We ran the study of adsorption in HSE06 (starting from r2SCAN+rVV10's structures) on the (0001) surface of Sc3Zr2Bi3 (space group P63/mcm) and found that its ΔE_ads(CH3) at the HSE06 level is -0.19 eV. We ran r2SCAN+U on the copper titanium oxide Cu2Ti5O11 (space group P-1, No. 2) and found that its modulus of rigidity is 36 GPa and its elastic modulus (E) is 95 GPa. We ran r2SCAN+rVV10 on a neutral polonium vacancy (VPo) in Na2Ba3HgPo2Te2 (space group R-3m, No. 166) (Po-rich) and found that its formation energy is 3.4 eV. When the (01-11) surface of Ca23HgSb8(BO3)8 (space group P3) is calculated with r²SCAN, the surface energy γ is 0.9 J m⁻².